Mo(110) surface with a 1/2 ML (2×1) oxygen overlayer in threefold sites, surface Mo atom (bonded to 2 O and 10 Mo, and to N of the adsorbate; 1.0 Å below the adsorbate-free surface's top heavy atom) beside the adsorbed product of the step Ti(NMe2)4 → Ti(NMe2)3* + NMe2*, coverage 0.89 per nm² by r²SCAN+rVV10 (remark: the product may have lower forms) => shortest Mo–O bond 2.08 Å, d<sub>max</sub>(Mo–O) 2.10 Å, length of the shortest molybdenum–molybdenum bond 2.57 Å, maximum bond distance r<sub>max</sub>(Mo–Mo) 3.25 Å, Mo–N bond length to the adsorbate 2.21 Å